DFT results

| Crystal | Symmetry | Case | Theory | Result |
|---|---|---|---|---|
| monoclinic MoWGe2Si2 | C2/m | - | PBEsol+SOC | N(E) within ~0.2 eV of EF 0.150 states/eV per atom |
| Nb6Cr | C2/m | +1% uniaxial strain along [100] | BEEF-vdW | N(E) within ~0.2 eV of EF 1.347 states/eV per atom; ΔE vs. the undeformed cell 0.496 meV atom⁻¹; applied uniaxial stress (σ > 0 for tension) 0.974 GPa |